Simulation summary

Compound  Symmetry  Case  Theory  Remark  Result
fcc Cu  -  -  RPBE  -  density of states N(E) averaged over approximately E_F ± 0.2 eV 0.310 states/eV per atom; average Fermi velocity 10.72 10⁵ m/s
Ta3Al5  Pmmm, #47  -  GGA-PBE  -  density of states N(E) averaged over approximately E_F ± 0.2 eV 0.508 states/eV per atom
ordered Sn0.25Si0.25Ge0.5  R3m, #160  -  GGA-PBEsol  -  density of states N(E) averaged over approximately E_F ± 0.2 eV 0.062 states/eV per atom
NaCl-type SnSb  -  -  DFT-LDA  doubtful: the k-mesh, or the interpolation on it, may be too coarse  density of states N(E) averaged over approximately E_F ± 0.2 eV 0.420 states/eV per atom; average Fermi velocity 14.01 10⁵ m/s
Cu2CdHfO4  P-3m1, #164  -  r²SCAN  -  density of states N(E) averaged over approximately E_F ± 0.2 eV 0.358 states/eV per atom; spin polarization around the Fermi energy 16.46 %; highest spin moment of any atom 0.045 Bohr magnetons
Mn6IrNiN2  P4/mmm  at 10 GPa  GGA-PBE  -  density of states N(E) averaged over approximately E_F ± 0.2 eV 1.101 states/eV per atom
CdRuPSb  R3m, #160  fixed CdRuPAs cell  DFT-LDA  -  density of states N(E) averaged over approximately E_F ± 0.2 eV 0.616 states/eV per atom; average Fermi velocity 5.194 10⁵ m/s
BaSi  Cmcm  -  r²SCAN+D4  -  density of states N(E) averaged over approximately E_F ± 0.2 eV 0.246 states/eV per atom